DFT results

We ran PBE0-D3(BJ) on the gas-phase reaction HfCp2(NMe2)2 → HfCp2(NMe2) + NMe2 and found that its Hf-L bond length in the reactant (L = leaving ligand, bound through N) is 2.074 Å, its total Wiberg-Mayer bond index to the leaving ligand is 0.92, its relaxed force constant of the bond that breaks is 253 N/m, its Q_Bader(L), L = leaving ligand, reactant geometry is -0.60 e and its non-ZPE-corrected dissociation energy to fragments in their unrelaxed geometries is 355 kJ mol⁻¹.
When the band of the antisymmetric Hf-Cl stretch of Cl bonded to Hf (2 modes per cell) at the reacting site after the step HfCl4 → HfCl3* + Cl* on pristine Cu(111) slab (0.9 nm² per periodic cell) is calculated with PBEsol (remark: the product may have lower forms), the average bond length for the stretching mode is 2.319 Å.
We ran r2SCAN on an O atom (bonded to 2 In and 1 Ga; 3.93 Å from the defect) at interstitial H (charge -1; as a hydroxyl; nearest metals Ga at 2.4 Å, In at 2.6 Å, Ga at 2.7 Å, Zn at 2.8 Å and In at 3.3 Å) in InGaZnO4 with an amorphous structure (remark: not checked against measurements; a learned potential made the glass; it may ionize in a larger cell; metals trap two of the electrons, and in HSE06 such forms are almost never as stable as charge +1; without the cell's charged background, about 0.2 eV higher per unit of positive charge; with the core hole its sign may differ) and found that its initial-state O 1s core-level binding energy shift relative to the O average in the defect-free film is -0.09 eV and its O 1s binding energy shift in the initial-state approximation, relative to the same atom without the defect is -0.51 eV.
We ran HSE06 on r2SCAN geometries on an In atom (bonded to 5 O; to 6 O without the defect; 2.59 Å from the defect) at an O vacancy holding one H (charge -1; as H on metal; the missing O was bonded to 2 In and 2 Zn; nearest metals Zn at 1.9 Å, In at 1.9 Å, Zn at 2.3 Å, In at 2.6 Å and Zn at 3.7 Å) in amorphous In-Ga-Zn oxide (In:Ga:Zn = 2:1:3) (remark: such values missed their lab check, which had only other elements; a learned potential made the glass; it may ionize in a larger cell; metals trap two of the electrons, and in HSE06 such forms are almost never as stable as charge +1) and found that its indium-115 quadrupolar coupling C_Q is -216 MHz.